Calculated properties

clean Cu(100) single-crystal surface, ordered monolayer of the thiol C18H38S (R-SH → RS* + ½ H2, R = octadecyl) by BEEF-vdW on rev-vdW-DF2 geometries (remark: this kind of calculation missed its lab check; without the metal adatoms that real thiolates bind) -> grafting density σ with minimum energy per molecule (σ = 3.94, 4.51 or 5.26) 4.51 molecules/nm²
adsorbate-free monoclinic HfO2(001) surface, ordered monolayer of the phosphonic acid C10H6F17O3P (R-PO(OH)2 → RPO3H* + H*, R = 1H,1H,2H,2H-perfluorodecyl, H* on a surface anion) by rev-vdW-DF2 (remark: this kind of calculation missed its lab check; at one density or more, includes a rearrangement of the surface; at one density or more, protons moved, so the layer isn't quite the equation's product; at one density or more, the reference surface relaxed to a lower form) -> grafting density σ with minimum energy per molecule (σ = 1.9, 2.53 or 3.79) 1.90 molecules/nm²
bare TiN(100) surface, ordered monolayer of the amine C12H27N (R-NH2 → RNH2*, R = dodecyl) by r²SCAN+rVV10 on rev-vdW-DF2 geometries (remark: this kind of calculation missed its lab check) -> grafting density σ with minimum energy per molecule (σ = 3.2, 3.74 or 4.48) 3.20 molecules/nm²
clean Co(0001) single-crystal surface, ordered monolayer of the phosphonic acid C8H19O3P (R-PO(OH)2 → RPO3H* + ½ H2, R = octyl) by BEEF-vdW on rev-vdW-DF2 geometries (remark: this kind of calculation missed its lab check) -> grafting density σ with minimum energy per molecule (σ = 3.17, 3.81 or 4.76) 4.76 molecules/nm²
clean Mo(110) single-crystal surface, ordered monolayer of the phosphonic acid C4H11O3P (R-PO(OH)2 → RPO3* + H2, R = butyl) by r²SCAN+rVV10 on rev-vdW-DF2 geometries (remark: this kind of calculation missed its lab check) -> grafting density σ with minimum energy per molecule (σ = 3.58, 4.09 or 4.77) 3.58 molecules/nm²
adsorbate-free monoclinic ZrO2(-111) surface, ordered monolayer of the thiol C12H10S (R-SH → RS* + H*, R = biphenyl-4-yl, H* on a surface anion) by BEEF-vdW on rev-vdW-DF2 geometries (remark: this kind of calculation missed its lab check; at one density or more, protons moved, so the layer isn't quite the equation's product) -> packing density with the lower energy per molecule (2.25 vs. 4.51) 2.25 molecules/nm²
bare Cu2O(111) surface, ordered monolayer of the thiol C12H23F3S (R-SH → RS* + H*, R = 12,12,12-trifluorododecyl, H* on a surface anion) by optB88-vdW on rev-vdW-DF2 geometries (remark: this kind of calculation missed its lab check; a non-stoichiometric surface may be more stable; at one density or more, includes a rearrangement of the surface) -> packing density with the lower energy per molecule (2.15 vs. 3.23) 2.15 molecules/nm²
bare Ta(110), ordered monolayer of the carboxylic acid C13H26O2 (R-COOH → RCOO* + ½ H2, R = dodecyl) by r²SCAN+rVV10 on rev-vdW-DF2 geometries (remark: this kind of calculation missed its lab check; at one density or more, a carboxylate has bent over, and binds through its carbon too) -> grafting density σ with minimum energy per molecule (σ = 3.72, 4.35 or 5.21) 3.72 molecules/nm²
clean Pt(111) single-crystal surface, ordered monolayer of the thiol C12H10S (R-SH → RS* + ½ H2, R = biphenyl-4-yl) by rev-vdW-DF2 (remark: this kind of calculation missed its lab check) -> grafting density σ with minimum energy per molecule (σ = 3.75, 4.28 or 5) 3.75 molecules/nm²
pristine α-Al2O3(0001), ordered monolayer of the sulfonic acid C10H5F17O3S (R-SO3H → RSO3* + H*, R = 1H,1H,2H,2H-perfluorodecyl, H* on a surface anion) by r²SCAN+rVV10 on rev-vdW-DF2 geometries (remark: this kind of calculation missed its lab check; at one density or more, a surface atom has sunk, which raises the work function, and another form may be as low) -> grafting density σ with minimum energy per molecule (σ = 2.04, 2.56 or 3.41) 2.04 molecules/nm²
adsorbate-free monoclinic WO3(001) surface, ordered monolayer of the carboxylic acid C9H18O2 (R-COOH → RCOO* + H*, R = octyl, H* on a surface anion) by BEEF-vdW on rev-vdW-DF2 geometries (remark: this kind of calculation missed its lab check; at one density or more, protons moved, so the layer isn't quite the equation's product) -> packing density with the lower energy per molecule (1.84 vs. 3.69) 1.84 molecules/nm²
clean Ag(111) single-crystal surface, ordered monolayer of the thiol C6H5F9S (R-SH → RS* + ½ H2, R = 1H,1H,2H,2H-perfluorohexyl) by BEEF-vdW on rev-vdW-DF2 geometries (remark: this kind of calculation missed its lab check; without the metal adatoms that real thiolates bind) -> grafting density σ with minimum energy per molecule (σ = 2.32, 2.78 or 3.47) 3.47 molecules/nm²